Simulation summary

r²SCAN gives rhombohedral PbCd4Te5 (R3m) a unit-cell edge length a of 4.655 Å, a c-axis lattice parameter of 59.91 Å, a density of 5.737 g/cm³ and a ⟨dNN⟩ of 2.867 Å.

OFR2 predicts that trigonal ordered ZrSe1.6Te0.4 (P3m1) has an average DOS within approximately ±0.4 eV of the Fermi level of 0.226 states/eV per atom.

rVV10 gives rhombohedral ordered AlTe0.5Se0.25S0.25 (R3m) a volume per atom of 27.8 A^3/atom.

PET-OMat-S (machine-learned potential) gives rhombohedral Pt4GeTe5 (R-3m) (-1.2% isotropic strain within the (11-20) plane) an E_strain of 2.845 meV per atom and an average in-plane stress (σxx + σyy)/2 (tensile > 0) of -1.711 GPa.

TM predicts that trigonal Ti3CrSe8 (P-3m1) (remark: doubtful: it includes the strain energy of another functional's geometry) has a heat of formation of -1.01 eV atom⁻¹.

PET-OMat-S (machine-learned potential) gives TiSiO4 (Pmmm) (-2% biaxial strain in the (001) plane) an E_strain of 16.24 meV per atom and an average in-plane stress (σxx + σyy)/2 (tensile > 0) of -14.30 GPa.

rVV10 predicts that monoclinic C6N6O3 (P21/c) (external pressure of 6 GPa) has a lowest q = 0 optical phonon frequency ν_opt (minus sign if imaginary) of 31.13 1/cm.

PBEsol gives hexagonal Ni2Ge (dinickel germanide) (P63/mmc) an average DOS within approximately ±0.2 eV of the Fermi level of 0.613 states/eV per atom.